Relaxed structures from a DFT study of interstitial Fe near the interface of Si4O5N2 on Si(001)

They can include metastable forms and reference structures, such as a clean host or a free molecule. Learned potentials proposed many of the starting structures, and made any amorphous part.

A periodic cell (FeH6N22O54Si154, charge -2, net moment 2 μB), relaxed in HSE06:
237
Lattice="11.5491 0 0 0 11.5491 0 -0.5436 -0.5228 28.8671" pbc="T T T"
O 11.041 7.316 0.115
O 0.415 11.334 0.307
O 3.308 11.339 0.314
Si 10.325 11.4 0.527
Si 9.341 3.816 0.561
O 6.736 7.217 0.615
Si 4.947 11.425 0.621
Si 2.182 3.582 0.68
Si 5.156 3.601 0.764
Si 5.306 7.975 0.789
Si 9.59 7.455 0.944
Si 2.401 7.368 1.1
Si 1.865 11.313 1.129
Fe 6.931 5.347 1.241
O 4.04 7.047 1.2
Si 9.576 1.77 1.821
Si 5.457 1.706 2.033
Si 9.612 9.547 1.98
Si 1.871 1.798 2.229
Si 1.77 5.417 2.158
Si 9.478 5.522 2.206
Si 5.551 9.721 2.203
Si 1.863 9.327 2.311
Si 5.601 4.505 2.935
Si 7.565 1.752 3.219
Si 7.621 9.6 3.34
Si 11.379 1.843 3.411
Si 11.411 5.497 3.526
Si 11.407 9.415 3.514
Si 3.728 1.743 3.629
Si 3.609 5.478 3.636
Si 7.597 5.647 3.592
Si 3.742 9.467 3.667
Si 7.596 -0.085 4.754
Si 7.473 3.62 4.752
Si 11.388 7.477 4.849
Si 7.583 7.658 4.779
Si 11.404 11.417 4.774
Si 11.356 3.633 4.934
Si 3.724 7.47 4.901
Si 3.638 3.624 5.033
Si 3.689 11.386 4.971
Si 5.64 3.64 6.245
Si 9.394 3.627 6.222
Si 1.767 7.506 6.218
Si 5.676 7.524 6.202
Si 9.466 7.534 6.205
Si 1.724 11.399 6.225
Si 5.683 11.396 6.19
Si 9.49 11.413 6.162
Si 1.702 3.613 6.329
Si 1.732 9.457 7.543
Si 5.638 9.465 7.546
Si 9.478 9.484 7.539
Si 5.64 1.724 7.598
Si 9.477 1.727 7.6
Si 1.746 5.596 7.608
Si 5.66 5.593 7.572
Si 9.442 5.588 7.557
Si 1.724 1.702 7.654
Si 3.695 1.715 8.934
Si 3.707 5.614 8.932
Si -0.163 9.485 8.929
Si 3.672 9.478 8.878
Si 7.554 9.475 8.916
Si 7.547 1.711 8.953
Si 11.37 1.709 8.998
Si 7.551 5.609 8.961
Si 11.361 5.615 8.955
Si 7.531 3.649 10.272
Si -0.163 3.661 10.298
Si 3.694 3.65 10.264
Si -0.165 7.577 10.287
Si 3.665 7.579 10.264
Si 7.541 7.566 10.286
Si 3.667 11.354 10.306
Si 7.528 11.359 10.343
Si -0.166 11.353 10.369
Si 1.78 3.639 11.638
Si 9.444 3.622 11.617
Si 5.608 3.664 11.625
Si 5.59 7.649 11.611
Si 9.468 7.604 11.636
Si 1.777 -0.189 11.717
Si 5.569 -0.182 11.679
Si 9.454 -0.178 11.711
Si 1.755 7.553 11.66
Si 9.485 5.601 12.833
Si 5.541 5.677 12.837
Si 5.563 1.745 13.021
Si 1.758 5.576 12.958
Si 1.751 1.747 13.074
Si 9.439 1.749 13.068
Si 1.804 9.445 13.098
Si 5.614 9.507 13.125
Si 9.442 9.479 13.102
Si 7.516 5.764 14.033
Si -0.212 5.437 14.249
Si 3.698 5.663 14.303
Si -0.187 1.711 14.45
Si 7.475 1.72 14.393
Si 3.678 1.808 14.446
Si -0.154 9.415 14.419
Si 3.709 9.449 14.541
Si 7.548 9.617 14.537
Si 7.317 3.858 15.288
Si -0.133 7.355 15.539
Si 7.518 7.531 15.584
Si 3.604 3.805 15.747
Si -0.197 -0.231 15.817
Si 3.728 -0.104 15.824
Si -0.275 3.621 15.836
Si 3.731 7.458 15.866
Si 7.607 -0.017 16.069
Si 9.051 3.861 16.752
Si 5.611 4.45 16.792
Si 9.47 7.075 16.771
Si 5.773 6.793 16.944
Si 1.687 6.867 16.919
Si 1.737 0.202 17.02
H 1.718 1.701 17.027
Si 1.692 4.375 17.055
Si 5.561 -0.035 17.327
N 9.263 5.428 17.426
Si 9.666 -0.029 17.478
O 8.278 2.764 17.786
O 1.398 7.835 18.227
O 5.34 10.129 18.243
O 6.015 3.956 18.344
N 5.626 1.353 18.445
N 9.735 7.639 18.413
O 6.268 6.995 18.505
O 9.465 10.242 18.461
O 10.216 1.121 18.553
Si 6.876 2.609 18.607
O 1.958 3.724 18.552
Si 9.661 6.018 18.954
Si 1.825 -0.036 19.352
Si 9.368 8.947 19.417
O 11.091 5.457 19.47
N 3.536 -0.088 19.637
O 3.404 8.684 19.609
Si 4.411 9.96 19.584
Si 1.796 8.381 19.683
Si 4.514 1.337 19.802
Si 7.111 7.092 19.885
Si 10.845 1.327 20.049
N 1.02 1.502 19.954
Si 1.892 3.057 20.027
N 7.781 8.693 20.018
N 1.165 9.999 20.025
O 7.372 2.342 20.116
N 8.446 5.948 20.133
N 3.452 2.542 20.575
O 1.324 7.116 20.678
O 10.363 9.037 20.749
O 7.531 -0.27 20.82
Si 0.405 5.722 20.819
O 5.402 9.731 20.84
O 10.598 -0.003 20.922
O 10.118 2.495 20.919
H 6.113 6.874 20.934
O 1.29 4.316 20.97
Si 7.009 9.77 21.085
Si 7.014 1.213 21.241
Si -0.106 10.197 21.166
N 5.336 1.189 21.355
Si 8.974 5.682 21.74
N 10.705 5.903 22.023
H 2.878 0.54 22.095
Si 3.845 1.638 22.079
O 8.605 4.184 22.229
Si 9.219 2.695 22.277
O 7.952 1.689 22.465
O 8.064 6.735 22.566
O 7.343 9.313 22.612
O 0.574 10.375 22.637
O 5.619 7.538 23.343
Si 7.217 7.867 23.344
O 3.903 2.089 23.643
O 10.118 2.47 23.586
H 1.264 4.892 23.67
Si 10.902 6.241 23.706
O 10.735 7.84 23.976
Si 1.001 10.902 24.137
H 7.171 4.416 24.213
N 0.811 5.559 24.277
O 3.19 8.136 24.321
O 2.493 -0.025 24.376
O 0.013 0.551 24.548
O 9.619 5.634 24.496
Si 4.679 7.577 24.663
Si 3.562 1.083 24.922
Si 10.478 1.669 24.939
N 7.784 7.787 24.955
N 7.111 4.96 25.058
N 0.844 9.503 25.098
O 4.58 6.047 25.232
Si 10.863 8.783 25.294
O 4.919 0.342 25.399
Si 8.332 6.129 25.375
O 9.761 9.946 25.431
Si 2.164 8.533 25.536
O 9.217 0.937 25.641
N 5.324 8.68 25.814
Si 1.298 5.594 25.932
O -0.466 2.752 25.955
Si 5.713 5.155 26.012
O 3.011 1.983 26.147
Si 7.004 8.847 26.093
N 7.256 10.579 26.061
O 1.79 7.11 26.213
O 2.435 4.498 26.268
Si 8.889 11.028 26.276
Si 5.927 -0.014 26.647
O 10.845 7.879 26.618
O 2.912 9.459 26.611
N 5.07 3.712 26.705
Si 3.368 3.369 26.962
N -0.048 5.251 26.953
N 8.785 6.198 27.003
O 6.285 6.055 27.204
Si 4.401 9.212 27.158
O 6.5 1.379 27.27
Si -0.415 3.611 27.318
Si 10.403 6.512 27.386
O 7.337 8.396 27.614
Si 6.027 2.815 27.891
N 5.058 10.647 27.855
O 9.239 10.994 27.857
Si 7.469 6.812 28.101
O 9.78 3.513 28.162
O 4.285 8.035 28.226
O 0.657 2.878 28.261
H 1.54 7.004 28.544
O 7.359 3.509 28.585
N 3.139 3.229 28.684

A periodic cell (FeH6N22O54Si154, charge -2), relaxed in HSE06:
237
Lattice="11.5491 0 0 0 11.5491 0 -0.5436 -0.5228 28.8671" pbc="T T T"
O 10.955 7.279 0.116
O 0.396 11.334 0.348
O 3.296 11.368 0.324
O 6.67 6.633 0.539
Si 10.302 11.384 0.54
Si 9.23 3.82 0.566
Si 4.997 7.256 0.642
Si 4.932 11.316 0.636
Si 2.216 3.58 0.689
Si 5.203 3.513 0.785
Si 2.412 7.304 0.996
Si 9.518 7.424 0.955
Fe 3.929 5.455 1.232
Si 1.859 11.291 1.15
Si 6.096 5.406 1.709
Si 9.55 1.78 1.82
O 5.38 8.156 1.947
Si 9.606 9.53 1.982
Si 5.489 1.621 2.061
Si 1.699 5.452 2.114
Si 1.878 1.802 2.228
Si 9.398 5.516 2.245
Si 1.941 9.264 2.286
Si 5.516 9.727 2.311
Si 7.571 1.744 3.244
Si 11.377 1.857 3.393
Si 3.731 5.622 3.42
Si 7.641 9.651 3.375
Si 11.38 5.51 3.487
Si 7.481 5.633 3.542
Si 11.45 9.408 3.469
Si 3.737 1.795 3.618
Si 3.698 9.613 3.768
Si 11.415 11.422 4.742
Si 7.601 -0.057 4.797
Si 7.525 3.638 4.76
Si 3.734 7.527 4.848
Si 11.394 7.49 4.824
Si 7.546 7.659 4.763
Si 11.397 3.662 4.897
Si 3.745 3.776 4.873
Si 3.664 -0.036 5.042
Si 1.693 -0.083 6.247
Si 9.513 -0.11 6.159
Si 1.797 3.702 6.225
Si 5.657 3.679 6.22
Si 9.433 3.684 6.189
Si 1.782 7.545 6.181
Si 5.657 7.576 6.192
Si 9.455 7.565 6.166
Si 5.682 11.433 6.214
Si 5.67 5.638 7.55
Si 9.446 5.637 7.54
Si 1.738 9.493 7.522
Si 9.481 9.504 7.522
Si 1.746 1.805 7.61
Si 5.647 1.771 7.593
Si 9.48 1.774 7.574
Si 1.768 5.641 7.574
Si 5.638 9.496 7.555
Si 3.7 1.757 8.921
Si 7.557 1.755 8.944
Si 3.719 5.644 8.914
Si 7.555 5.64 8.947
Si 11.378 5.646 8.925
Si -0.157 9.514 8.908
Si 3.667 9.512 8.872
Si 7.562 9.506 8.91
Si -0.16 1.79 8.962
Si 3.673 -0.158 10.292
Si 7.541 -0.153 10.332
Si -0.15 -0.144 10.325
Si -0.159 3.709 10.295
Si 3.701 3.685 10.258
Si 7.542 3.687 10.271
Si -0.155 7.606 10.269
Si 3.673 7.609 10.253
Si 7.55 7.595 10.278
Si 1.787 3.668 11.636
Si 5.615 3.69 11.625
Si 9.452 3.655 11.619
Si 9.48 7.623 11.628
Si 5.597 7.672 11.606
Si 1.78 -0.156 11.701
Si 5.578 -0.152 11.669
Si 9.475 -0.144 11.69
Si 1.76 7.574 11.656
Si 9.495 5.628 12.839
Si 5.548 5.702 12.84
Si 5.572 1.767 13.021
Si 1.765 5.599 12.961
Si 1.757 1.77 13.069
Si 9.453 1.773 13.062
Si 1.809 9.472 13.088
Si 5.623 9.531 13.116
Si 9.459 9.506 13.083
Si 7.525 5.783 14.034
Si -0.204 5.452 14.254
Si 3.705 5.679 14.304
Si -0.177 1.724 14.449
Si 7.486 1.73 14.387
Si 3.683 1.821 14.447
Si -0.147 9.431 14.415
Si 3.718 9.465 14.532
Si 7.561 9.636 14.522
Si 7.33 3.869 15.282
Si -0.124 7.37 15.544
Si 7.532 7.551 15.583
Si 3.612 3.819 15.748
Si -0.19 -0.219 15.823
Si 3.729 -0.096 15.827
Si -0.266 3.629 15.842
Si 3.74 7.473 15.868
Si 7.61 -0.005 16.073
Si 9.056 3.865 16.755
Si 5.623 4.456 16.792
Si 9.478 7.08 16.78
Si 5.784 6.805 16.944
Si 1.694 6.879 16.932
Si 1.742 0.193 17.037
H 1.732 1.692 17.041
Si 1.704 4.376 17.073
Si 5.56 -0.033 17.335
N 9.27 5.431 17.424
Si 9.667 -0.03 17.491
O 8.28 2.764 17.78
O 1.402 7.843 18.238
O 5.343 10.127 18.242
O 6.025 3.956 18.34
N 5.621 1.356 18.445
N 9.738 7.636 18.42
O 6.28 6.995 18.5
O 9.46 10.232 18.458
O 10.214 1.116 18.566
Si 6.88 2.603 18.61
O 1.973 3.711 18.561
Si 9.665 6.013 18.961
Si 1.827 -0.05 19.375
Si 9.365 8.942 19.427
O 11.099 5.453 19.465
N 3.541 -0.097 19.636
O 3.409 8.676 19.611
Si 4.418 9.952 19.591
Si 1.801 8.374 19.704
Si 4.514 1.331 19.812
Si 7.113 7.08 19.893
N 1.022 1.491 19.962
Si 1.897 3.044 20.043
N 7.781 8.681 20.029
Si 10.847 1.316 20.067
O 7.381 2.318 20.111
N 8.445 5.93 20.131
N 1.173 9.99 20.06
N 3.451 2.522 20.597
O 1.327 7.103 20.683
O 7.539 -0.29 20.834
Si 0.401 5.71 20.828
O 10.362 9.025 20.753
O 5.408 9.721 20.845
O 10.6 -0.019 20.927
O 10.128 2.478 20.947
H 6.101 6.855 20.926
O 1.286 4.301 20.972
Si 7.014 9.75 21.11
Si 7.021 1.195 21.246
Si -0.112 10.18 21.196
N 5.343 1.172 21.354
Si 8.965 5.665 21.747
N 10.696 5.884 22.02
H 2.887 0.494 22.093
Si 3.851 1.596 22.099
O 8.604 4.163 22.23
Si 9.222 2.677 22.306
O 7.95 1.675 22.471
O 8.049 6.726 22.55
O 7.35 9.289 22.632
O 0.526 10.345 22.68
O 5.608 7.544 23.349
Si 7.212 7.841 23.371
O 10.101 2.437 23.626
O 3.917 2.011 23.669
H 1.155 4.743 23.693
Si 10.889 6.203 23.712
O 10.752 7.802 23.979
H 7.196 4.32 24.155
Si 0.954 10.864 24.19
N 0.784 5.487 24.266
O 3.171 8.118 24.341
O 2.448 -0.065 24.382
O 9.598 5.598 24.481
O -0.029 0.515 24.613
Si 4.652 7.518 24.662
Si 3.549 1 24.943
Si 10.405 1.615 24.99
N 7.091 4.89 24.977
N 7.777 7.715 24.978
O 4.54 5.956 25.134
N 0.827 9.463 25.154
Si 10.844 8.723 25.32
O 4.863 0.183 25.404
Si 8.299 6.043 25.377
O 9.742 9.885 25.447
O 9.122 0.85 25.61
Si 2.148 8.475 25.572
Si 5.688 5.078 25.921
Si 1.27 5.52 25.923
N 5.294 8.553 25.87
O 10.931 2.683 26.058
N 7.22 10.449 26.103
O 3.021 1.911 26.169
O 2.422 4.428 26.213
O 1.75 7.036 26.189
Si 6.975 8.717 26.155
Si 8.84 10.948 26.288
N 5.072 3.648 26.645
O 10.784 7.788 26.614
Si 5.868 -0.156 26.663
O 2.897 9.302 26.722
Si 3.378 3.333 26.925
N -0.052 5.187 26.97
N 8.757 6.047 27.01
O 6.26 6.06 27.043
Si 4.394 9.022 27.249
O 6.396 1.252 27.253
Si -0.41 3.562 27.4
Si 10.366 6.422 27.403
O 7.304 8.247 27.672
Si 6.034 2.741 27.839
N 5.041 10.494 27.895
O 9.227 10.961 27.863
Si 7.426 6.622 28.1
O 0.751 2.815 28.218
O 7.466 3.343 28.323
O 4.331 7.837 28.316
O 9.915 3.572 28.417
H 1.325 7.125 28.54
N 3.177 3.251 28.66

A periodic cell (FeH6N22O54Si154, charge +3, net moment 1 μB), relaxed in HSE06:
237
Lattice="11.5491 0 0 0 11.5491 0 -0.5436 -0.5228 28.8671" pbc="T T T"
O 10.905 7.257 0.136
O 0.414 11.312 0.328
Si 4.415 7.417 0.353
O 3.349 11.257 0.383
Si 10.316 11.401 0.496
Si 2.17 3.429 0.609
Si 9.287 3.818 0.553
Si 4.996 11.234 0.606
Si 5.28 3.344 0.663
Fe 3.386 5.518 0.714
Si 9.473 7.446 0.978
Si 2.065 7.6 0.971
Si 1.866 11.298 1.131
O 5.684 4.834 1.294
O 5.538 7.595 1.674
Si 9.572 1.778 1.805
Si 9.589 9.555 1.961
Si 5.5 1.552 2.102
Si 1.626 5.551 2.122
Si 1.849 1.778 2.246
Si 9.323 5.525 2.215
Si 5.595 9.418 2.212
Si 1.836 9.391 2.424
Si 5.596 5.963 2.481
Si 7.599 1.736 3.257
Si 11.352 1.854 3.41
Si 7.649 9.549 3.382
Si 11.279 5.551 3.52
Si 11.345 9.441 3.543
Si 3.725 1.753 3.615
Si 3.553 5.665 3.583
Si 7.55 5.704 3.694
Si 3.761 9.466 3.695
Si 7.515 3.628 4.795
Si 11.383 11.443 4.79
Si 7.562 11.454 4.769
Si 3.714 3.712 4.908
Si 11.38 3.669 4.897
Si 11.362 7.516 4.875
Si 7.604 7.684 4.908
Si 3.686 7.545 4.999
Si 3.703 11.414 4.975
Si 1.767 3.691 6.244
Si 5.645 3.686 6.238
Si 9.429 3.686 6.212
Si 1.724 11.415 6.215
Si 5.674 11.419 6.214
Si 9.471 11.43 6.168
Si 1.722 7.549 6.27
Si 5.662 7.568 6.264
Si 9.488 7.575 6.287
Si 1.761 1.764 7.591
Si 5.627 1.764 7.592
Si 9.458 1.766 7.58
Si 1.757 5.618 7.614
Si 5.663 5.624 7.596
Si 9.445 5.617 7.594
Si 1.726 9.503 7.578
Si 5.627 9.508 7.594
Si 9.481 9.533 7.584
Si 3.693 1.747 8.932
Si -0.158 1.761 8.941
Si 7.538 1.753 8.946
Si 3.711 5.634 8.947
Si 3.668 9.51 8.914
Si 7.551 9.508 8.943
Si 7.55 5.629 8.982
Si 11.376 5.624 8.965
Si -0.16 9.528 8.955
Si 3.669 -0.152 10.32
Si -0.151 -0.134 10.35
Si 7.529 -0.145 10.345
Si -0.155 3.674 10.294
Si 3.694 3.675 10.275
Si 7.532 3.673 10.284
Si -0.155 7.599 10.282
Si 3.677 7.594 10.283
Si 7.545 7.59 10.296
Si 9.452 3.629 11.612
Si 1.779 3.654 11.647
Si 5.614 3.674 11.64
Si 9.48 7.623 11.632
Si 5.609 7.665 11.638
Si 1.775 -0.154 11.721
Si 5.58 -0.155 11.69
Si 9.465 -0.144 11.693
Si 1.758 7.576 11.669
Si 9.498 5.613 12.81
Si 5.532 5.68 12.857
Si 5.564 1.771 13.039
Si 1.765 5.597 12.953
Si 1.757 1.768 13.082
Si 9.45 1.765 13.062
Si 1.81 9.471 13.095
Si 5.618 9.527 13.131
Si 9.454 9.505 13.079
Si 7.552 5.774 14.039
Si -0.212 5.451 14.24
Si 3.691 5.677 14.318
Si 7.498 1.714 14.398
Si -0.153 9.434 14.405
Si -0.186 1.709 14.45
Si 3.676 1.815 14.459
Si 3.713 9.466 14.539
Si 7.565 9.636 14.522
Si 7.282 3.858 15.261
Si -0.119 7.371 15.517
Si 7.517 7.547 15.569
Si 3.593 3.812 15.743
Si -0.185 -0.229 15.816
Si 3.726 -0.099 15.83
Si -0.259 3.632 15.804
Si 3.73 7.479 15.871
Si 7.612 -0.015 16.071
Si 9.053 3.865 16.747
Si 5.601 4.46 16.801
Si 9.482 7.083 16.763
Si 5.772 6.809 16.943
Si 1.681 6.89 16.93
Si 1.739 0.196 17.03
H 1.715 1.696 17.002
Si 1.692 4.388 17.072
Si 5.563 -0.036 17.326
N 9.279 5.428 17.391
Si 9.676 -0.034 17.479
O 8.265 2.773 17.739
O 1.371 7.855 18.221
O 5.348 10.121 18.218
O 6.024 3.959 18.331
N 5.626 1.358 18.42
N 9.739 7.636 18.395
O 9.46 10.232 18.439
O 10.219 1.13 18.524
O 1.961 3.713 18.54
O 6.282 6.986 18.489
Si 6.876 2.602 18.599
Si 9.675 6.017 18.942
Si 1.832 -0.044 19.366
O 11.108 5.454 19.437
Si 9.368 8.943 19.411
N 3.547 -0.094 19.61
O 3.403 8.675 19.565
Si 4.412 9.948 19.561
Si 1.798 8.382 19.684
Si 4.52 1.331 19.787
N 1.028 1.494 19.941
Si 7.119 7.076 19.877
Si 10.852 1.325 20.03
Si 1.901 3.044 20.024
N 7.784 8.674 20.008
N 1.177 9.997 20.049
O 7.4 2.313 20.088
N 8.459 5.93 20.111
N 3.461 2.532 20.563
O 1.336 7.106 20.663
O 10.363 9.027 20.737
O 7.537 -0.297 20.812
Si 0.425 5.711 20.793
O 5.396 9.711 20.817
O 10.59 -0.009 20.888
O 10.132 2.495 20.892
H 6.12 6.848 20.924
O 1.301 4.306 20.954
Si 6.999 9.751 21.067
Si 7.03 1.192 21.225
Si -0.119 10.195 21.164
N 5.351 1.181 21.332
Si 8.993 5.643 21.713
N 10.726 5.88 22.003
H 2.889 0.528 22.084
Si 3.861 1.623 22.059
O 8.62 4.157 22.218
Si 9.235 2.669 22.253
O 7.971 1.665 22.447
O 8.079 6.678 22.563
O 7.304 9.266 22.597
O 0.506 10.376 22.662
Si 7.214 7.815 23.299
O 5.626 7.432 23.361
O 3.929 2.05 23.639
O 10.15 2.432 23.557
H 1.316 4.849 23.666
Si 10.936 6.181 23.682
O 10.761 7.763 24.03
Si 0.978 10.888 24.144
H 7.026 4.418 24.335
N 0.837 5.491 24.282
O 3.209 8.099 24.326
O 2.486 -0.07 24.355
O 9.65 5.547 24.464
O 0.038 0.55 24.64
Si 4.691 7.538 24.667
Si 3.572 1.017 24.874
Si 10.457 1.656 24.927
N 7.812 7.747 24.911
N 0.858 9.473 25.108
N 7.098 4.979 25.172
Si 8.379 6.101 25.291
Si 10.888 8.741 25.314
O 4.898 0.224 25.365
O 4.594 6.074 25.397
O 9.778 9.896 25.448
Si 2.172 8.498 25.524
O 9.192 0.904 25.602
N 5.359 8.643 25.811
Si 1.327 5.557 25.922
O 10.93 2.777 25.986
Si 7.049 8.824 26.022
N 7.278 10.532 26.015
O 3.07 1.918 26.139
Si 5.73 5.19 26.156
O 1.823 7.069 26.225
Si 8.902 11.003 26.242
O 2.464 4.462 26.316
Si 5.941 -0.086 26.574
O 2.924 9.387 26.641
N 5.105 3.691 26.716
O 10.872 7.868 26.675
Si 3.42 3.306 26.901
N 8.837 6.142 26.933
N 0.009 5.235 27
O 6.535 1.302 27.146
Si 4.431 9.183 27.119
Si -0.406 3.598 27.338
Si 10.438 6.481 27.392
O 6.234 6.006 27.504
O 7.412 8.361 27.545
Si 6.131 2.732 27.77
N 5.09 10.597 27.848
O 9.233 10.995 27.842
Si 7.608 6.786 27.939
O 0.728 2.764 28.146
O 4.385 8.065 28.295
O 7.471 3.39 28.397
O 9.954 3.633 28.413
H 1.107 7.418 28.47
N 3.205 3.121 28.688

A periodic cell (FeH6N22O54Si154, charge +2, net moment 4 μB), relaxed in HSE06:
237
Lattice="11.5491 0 0 0 11.5491 0 -0.5436 -0.5228 28.8671" pbc="T T T"
O 10.893 7.242 0.064
Fe 1.207 6.255 0.153
O 0.417 11.331 0.336
O 3.318 11.301 0.37
Si 10.322 11.4 0.504
Si 2.211 3.517 0.644
Si 9.301 3.806 0.58
O 5.193 6.031 0.645
Si 4.963 11.247 0.637
Si 4.716 7.565 0.728
Si 5.2 3.284 0.822
Si 9.456 7.423 0.98
Si 1.863 11.364 1.148
Si 2.48 7.67 1.306
Si 9.574 1.765 1.831
O 5.791 8.114 1.809
Si 9.589 9.557 1.965
Si 5.5 1.462 2.141
Si 5.513 5.213 2.067
Si 1.834 5.442 2.214
Si 9.406 5.498 2.231
Si 1.85 1.835 2.267
Si 5.619 9.685 2.308
Si 1.846 9.514 2.516
Si 7.599 1.717 3.28
Si 11.359 1.854 3.434
Si 7.429 5.6 3.447
Si 7.678 9.667 3.433
Si 11.388 5.529 3.511
Si 3.726 1.73 3.647
Si 3.739 5.564 3.578
Si 11.336 9.447 3.565
Si 3.775 9.577 3.783
Si 7.53 7.613 4.729
Si 7.523 3.641 4.76
Si 11.378 11.448 4.82
Si 7.625 -0.051 4.855
Si 11.377 3.67 4.92
Si 3.735 7.527 4.926
Si 11.373 7.49 4.861
Si 3.731 3.674 4.963
Si 3.695 -0.089 5.089
Si 9.504 -0.095 6.237
Si 9.419 3.686 6.21
Si 1.761 7.531 6.218
Si 9.423 7.53 6.174
Si 5.682 7.558 6.22
Si 5.703 -0.113 6.258
Si 1.767 3.677 6.264
Si 5.678 3.666 6.25
Si 1.701 11.429 6.268
Si 9.464 9.48 7.537
Si 1.75 1.773 7.635
Si 5.659 1.771 7.633
Si 9.473 1.792 7.619
Si 1.766 5.623 7.603
Si 5.672 5.625 7.578
Si 9.437 5.625 7.569
Si 1.735 9.474 7.559
Si 5.644 9.487 7.579
Si 3.703 1.749 8.942
Si 3.72 5.632 8.933
Si 11.374 5.632 8.944
Si 3.675 9.496 8.89
Si 7.56 9.492 8.935
Si 11.378 9.488 8.92
Si -0.157 1.777 8.982
Si 7.56 1.755 8.984
Si 7.553 5.63 8.974
Si -0.153 -0.163 10.327
Si 3.678 -0.168 10.303
Si 7.541 -0.162 10.347
Si -0.151 3.698 10.307
Si 3.702 3.679 10.274
Si 7.541 3.686 10.297
Si -0.155 7.587 10.283
Si 3.678 7.594 10.267
Si 7.548 7.583 10.296
Si 9.459 3.642 11.627
Si 1.79 3.661 11.647
Si 5.615 3.682 11.641
Si 9.481 7.612 11.637
Si 5.6 7.662 11.622
Si 1.779 -0.172 11.701
Si 5.582 -0.164 11.68
Si 9.477 -0.157 11.694
Si 1.764 7.564 11.663
Si 9.499 5.616 12.838
Si 5.542 5.693 12.848
Si 5.574 1.76 13.025
Si 1.77 5.593 12.962
Si 1.76 1.757 13.063
Si 9.46 1.759 13.059
Si 1.817 9.461 13.088
Si 5.625 9.522 13.122
Si 9.462 9.495 13.082
Si 7.53 5.773 14.036
Si -0.2 5.439 14.252
Si 3.703 5.673 14.312
Si -0.171 1.71 14.445
Si 7.497 1.719 14.384
Si 3.683 1.811 14.442
Si -0.141 9.42 14.406
Si 3.722 9.458 14.534
Si 7.568 9.627 14.52
Si 7.329 3.857 15.273
Si -0.114 7.362 15.527
Si 7.533 7.544 15.576
Si 3.615 3.806 15.739
Si -0.176 -0.234 15.806
Si 3.736 -0.101 15.818
Si -0.255 3.618 15.828
Si 3.742 7.47 15.868
Si 7.623 -0.014 16.059
Si 9.065 3.856 16.747
Si 5.627 4.445 16.789
Si 9.488 7.073 16.768
Si 5.786 6.796 16.94
Si 1.695 6.872 16.927
Si 1.749 0.19 17.023
H 1.729 1.69 17.005
Si 1.71 4.371 17.064
Si 5.574 -0.038 17.318
N 9.287 5.423 17.405
Si 9.685 -0.04 17.474
O 8.293 2.754 17.761
O 1.386 7.832 18.224
O 5.353 10.115 18.206
O 6.039 3.948 18.328
N 5.642 1.346 18.425
N 9.757 7.63 18.4
O 9.473 10.226 18.439
O 10.24 1.113 18.527
O 1.982 3.707 18.543
O 6.286 6.976 18.492
Si 6.895 2.595 18.599
Si 9.69 6.008 18.943
Si 1.842 -0.051 19.359
O 11.12 5.445 19.45
Si 9.383 8.937 19.408
N 3.555 -0.102 19.608
O 3.413 8.668 19.564
Si 4.42 9.942 19.55
Si 1.809 8.37 19.683
Si 4.533 1.322 19.789
N 1.042 1.487 19.941
Si 7.132 7.071 19.873
Si 10.867 1.316 20.03
Si 1.918 3.037 20.023
N 7.797 8.67 20.003
N 1.187 9.988 20.042
O 7.399 2.313 20.099
N 8.473 5.93 20.117
N 3.476 2.521 20.568
O 1.346 7.1 20.671
O 10.373 9.025 20.741
O 7.551 -0.303 20.81
Si 0.439 5.7 20.801
O 5.407 9.706 20.805
O 10.611 -0.012 20.902
O 10.139 2.486 20.892
H 6.136 6.849 20.925
O 1.314 4.295 20.959
Si 7.008 9.745 21.057
Si 7.037 1.183 21.226
Si -0.102 10.188 21.165
N 5.359 1.16 21.335
Si 8.997 5.639 21.717
N 10.735 5.863 22.012
H 2.894 0.519 22.086
Si 3.873 1.608 22.066
Si 9.239 2.663 22.249
O 8.625 4.151 22.218
O 7.979 1.655 22.449
O 8.075 6.667 22.573
O 7.301 9.258 22.588
O 0.536 10.362 22.66
Si 7.199 7.812 23.296
O 5.613 7.429 23.367
O 3.952 2.035 23.642
O 10.152 2.431 23.556
H 1.169 4.675 23.748
Si 10.939 6.175 23.686
O 10.796 7.765 24.002
Si 1.004 10.887 24.142
H 6.995 4.393 24.279
N 0.821 5.443 24.307
O 3.205 8.081 24.35
O 2.505 -0.068 24.366
O 9.645 5.562 24.468
O 0.041 0.54 24.616
Si 4.687 7.507 24.688
Si 3.58 1.032 24.903
Si 10.465 1.642 24.918
N 7.801 7.749 24.905
N 7.065 4.946 25.121
N 0.865 9.482 25.118
Si 8.328 6.085 25.254
Si 10.886 8.762 25.277
O 4.898 0.255 25.433
O 4.573 6.021 25.372
O 9.766 9.906 25.417
Si 2.175 8.495 25.546
O 9.202 0.908 25.614
N 5.354 8.605 25.837
Si 1.35 5.535 25.932
O 10.98 2.769 25.959
Si 7.035 8.822 26.033
N 7.261 10.54 26.049
O 3.029 1.951 26.121
Si 5.71 5.135 26.146
O 1.77 7.063 26.213
Si 8.893 11.001 26.248
O 2.457 4.461 26.411
O 10.834 7.869 26.627
Si 5.914 -0.094 26.66
O 2.93 9.348 26.679
N 5.094 3.663 26.791
N 8.8 6.107 26.892
Si 3.406 3.273 27
N 0.01 5.227 27.053
Si 4.43 9.089 27.186
O 6.465 1.283 27.315
Si -0.409 3.541 27.34
Si 10.368 6.491 27.298
O 6.262 6.009 27.414
O 7.443 8.351 27.544
O 9.253 10.985 27.839
Si 6.079 2.746 27.922
Si 7.595 6.768 27.923
N 5.084 10.524 27.891
O 0.719 2.774 28.197
O 9.905 3.582 28.346
O 4.343 7.885 28.25
O 7.442 3.412 28.486
N 3.196 2.985 28.725
H 1.384 7.288 28.698
